crystal & symmetry & method & formation energy per atom [eV atom⁻¹] \\
\hline
CsCl-type MgAu & - & DFT (r2SCAN) & -0.6 \\
La2Mo2O7 & Pnnm & r²SCAN+U & -2.9 \\
Y3MoO6 & R-3 & r²SCAN+U & -3.5 \\
Al₅Sb₃Te₃ & Pmm2, #25 & r²SCAN+rVV10 & -0.4 \\
As₂Se₅ (arsenic pentaselenide) & Fdd2, #43 & r²SCAN+rVV10 & 0.0 \\
Y2SiTe & R-3m & r²SCAN+rVV10 & -1.3 \\
SrCa₂N₂ & P3̄m1, #164 & r²SCANh & -0.8 \\
NaBS₂ (sodium metathioborate) & R3̄c, #167 & r²SCAN+rVV10 & -0.9 \\